Calculated properties

Formula	Case	Method	Remark	Result
interstitial H near the interface of SiO2 on relaxed Si0.75Ge0.25(001)	5.8 Å into the amorphous SiO2 from interface 2, bonded to 1 O at charge +1, bonded to 1 Si at charge -1	TASK	one site in one model; its depth differs with its charge; the same calculation in HSE06 missed its lab check	(+1/-1) charge transition level above the VBM of Si0.75Ge0.25 0.11 eV
N on Si's site near the interface of pseudomorphic Si0.75Ge0.25 on Si(001)	distance into Si0.75Ge0.25 from interface 1: 0.3 Å, first coordination shell of 1 Ge and 3 Si	TASK	one site in one model; the same calculation in HSE06 missed its lab check	(0/-1) charge transition level above the VBM of Si0.75Ge0.25 0.47 eV